{"compound": "HRhSe₂", "space_group": "Pmn2₁", "method": "r2SCAN+D3(BJ)", "ρ_calc [g/cm^3]": 6.008, "average distance from each atom to its closest neighbor [angstrom]": 1.970, "a-axis length [angstrom]": 3.710, "b lattice parameter [angstrom]": 8.006, "c-axis lattice parameter [angstrom]": 4.872, "first-shell ⟨d⟩ at the Se site [angstrom]": 2.287}
{"compound": "ScAgW₂O₈", "space_group": "I4̄m2", "system": "at 7.5 GPa", "method": "PBEsol", "calculated minimum direct band gap [eV]": 1.206}
{"compound": "Cd₄Hg₂S₄TeSe", "space_group": "P1", "system": "+4.5% biaxial strain in the (001) plane, other dimensions held", "method": "PBEsol", "lowest optical-branch frequency at the BZ center (negative for an imaginary mode) [1/cm]": 26.93}
{"compound": "AuIn₄", "space_group": "Ccce", "method": "HSE06", "calculated E_g [eV]": 0.0}
{"compound": "PdCaF₆", "space_group": "R3̄", "method": "PBEsol", "lowest optical-branch frequency at the BZ center (negative for an imaginary mode) [1/cm]": 98.08}
{"compound": "RbAuF₆", "space_group": "R3̄m", "method": "PET-MAD-S 1.6 (machine-learned potential)", "E_f [eV/atom]": -1.7}
{"compound": "Lu₂Mn₃Fe", "space_group": "R3̄m", "method": "r2SCAN", "remark": "doubtful", "mean atomic volume [Å³ per atom]": 18}
{"compound": "NbNiIrPt", "space_group": "Pmmm", "method": "PBEsol", "remark": "without LO-TO splitting", "maximum zone-center phonon frequency (no LO-TO splitting) [1/cm]": 197}